We ran rev-vdW-DF2 on SiBr2Cl adsorbed on Si-terminated C49-TiSi2(021) (axes a < c < b) (remark: this method missed its lab check; some starts fell apart, so it may be short-lived) and found that its formation energy (gas-phase reference states: HCl, SiH4, HBr, H2) is -3.23 eV. When SiF3 adsorbed on Mo(110) precovered with 14.3 Si per nm² (1.12 nm² cell) is calculated with optB88-vdW//rev-vdW-DF2 (remark: the same calculation in rev-vdW-DF2 missed its lab check on clean surfaces), the formation energy w.r.t. HF(g) + SiH4(g) + H2(g) is -4.50 eV and the adsorption energy penalty vs. the clean surface (positive = weaker binding) is 0.71 eV. We ran r²SCAN on V_N near the Si3N4/Si(001) interface (1.6 Å into the amorphous Si3N4 from interface 2, site bonded to 3 Si, EF at the VBM of Si, vs. N2 molecules) (remark: one site in one model; not checked against measurements) and found that its defect formation energy in charge state +1 is 2.06 eV and its defect formation energy in charge state 0 is 3.81 eV. We ran DD-PBE0 on Cl_O in low-density a-InGaZnO4 (5.53 g/cm³) (site-averaged, EF at the CBM, relative to ½Cl2 and ½O2) (remark: a learned potential made the glass; not checked against measurements; some of its traps are shallow in r2SCAN, and may ionise in a larger cell) and found that its formation energy in charge state -1 is 1.90 eV. When Ru(cyclo[CCHCHCHCHCH]) adsorbed on Ru(10-15) is calculated with optB88-vdW//rev-vdW-DF2 (remark: the same calculation in rev-vdW-DF2 missed its lab check), the ΔEf (vs. Ru(s), CH4(g), H2(g)) is 4.81 eV. We ran HSE06 on an interstitial H atom near the interface of a GeO2 layer on Ge(001) (6.3 Å into the Ge from interface 1, bonded to 2 Ge at charge +1, bonded to 1 Ge at charge -1, Fermi level at the VBM of Ge, against H2 molecules) (remark: one site in one model; its depth differs with its charge; not checked against measurements) and found that its defect formation energy in charge state -1 is 1.93 eV. When CH3N/CoAl(110) with mixed Al/Co termination is calculated with rev-vdW-DF2 (remark: this method missed its lab check), the formation energy w.r.t. CH4(g) + NH3(g) + H2(g) is 0.24 eV. When Me-amd adsorbed on Ru/Si-terminated CsCl-type RuSi(110) (Me-amd: N,N'-dimethylacetamidinate) is calculated with optB88-vdW//rev-vdW-DF2 (remark: the same calculation in rev-vdW-DF2 missed its lab check), the formation energy w.r.t. CH4(g) + NH3(g) + H2(g) is 3.04 eV.